| crystal | system | theory | remark | energy change on reaction, starting from the free gas and the gas-free glass (negative when favoured) [eV] |
|---|---|---|---|---|
| amorphous ZrSiO4 | reaction Zr-O + H2O → Zr-OH + H-O of one molecule with one Zr-O bond, at one 1.99 Å bond picked as typical, with the attacked Zr bonded to 8 O, and the leaving O to 1 Si and 1 Zr at an angle of 160° to the bond | r2SCAN+rVV10 | this method missed its lab check on reaction energies; a learned potential made the glass; other bonds change too; the search is unsure in glasses with a metal; the attacked bond doesn't fully break | 0.78 |